Calculated properties

## monoclinic Pd2Sb [Cc, monoclinic], Bi replacing Sb (9-fold site), 1/12 substitution
DFT (r2SCAN) results
density of states within about 0.4 eV of the Fermi energy: 0.291 states/eV per atom

## tetragonal Ba2Nb5O9 [P4/mmm, tetragonal]
DFT (LDA) results
density of states within about 0.4 eV of the Fermi energy: 0.203 states/eV per atom

## hexagonal Fe3Sn [P63/mmc, hexagonal], Zn replacing Sn, 1/6 substitution
DFT-PBEsol results
density of states within about 0.4 eV of the Fermi energy: 0.727 states/eV per atom
spin polarization ratio near the Fermi energy: -23.21 %
cell spin magnetic moment: 39.1 Bohr magnetons
highest spin magnetic moment among all atomic sites: 2.258 Bohr magnetons

## tetragonal AgSiSr [I-4m2, tetragonal]
DFT-PBEsol results
density of states within about 0.4 eV of the Fermi energy: 0.543 states/eV per atom

## cubic Al2CuRu [Fm-3m, cubic], Cd replacing Al, 1/16 substitution
hybrid DFT (HSE06) results
density of states within about 0.4 eV of the Fermi energy: 0.335 states/eV per atom

## Ca3In4Ge2 [P31m]
DFT (r2SCAN) results
density of states within about 0.4 eV of the Fermi energy: 0.343 states/eV per atom

## trigonal S3TeVW [P3m1, trigonal]
optB86b-vdW results
density of states within about 0.4 eV of the Fermi energy: 0.353 states/eV per atom
spin polarization ratio near the Fermi energy: -21.87 %
highest spin magnetic moment among all atomic sites: 0.681 Bohr magnetons

## tetragonal Ca5In [P4/mmm, tetragonal], neutral vacant Ca site (site 2 of 3), periodic cell with 24 atoms
DFT-PBEsol results
density of states within about 0.4 eV of the Fermi energy: 1.017 states/eV per atom

## tetragonal AgAlCu2 [P4mm, tetragonal], neutral vacant Cu site (9-fold site), periodic cell with 32 atoms
DFT (LDA) results
density of states within about 0.4 eV of the Fermi energy: 0.273 states/eV per atom

## tetragonal AlB2Mn2 [P4/mbm, tetragonal], Fe replacing Mn, 1/12 substitution
DFT (r2SCAN) results
density of states within about 0.4 eV of the Fermi energy: 0.343 states/eV per atom
spin polarization ratio near the Fermi energy: 53.79 %
cell spin magnetic moment: 6.926 Bohr magnetons
highest spin magnetic moment among all atomic sites: 1.639 Bohr magnetons

## tetragonal Ga4ScV2 [I4/mmm, tetragonal], neutral Ga-on-Sc antisite defect, periodic cell with 28 atoms
DFT-PBEsol results
density of states within about 0.4 eV of the Fermi energy: 0.588 states/eV per atom

## WGe2 [I4/mmm], Sb substituting for Ge, 1 in 18
DFT-PBEsol results
density of states within about 0.4 eV of the Fermi energy: 0.277 states/eV per atom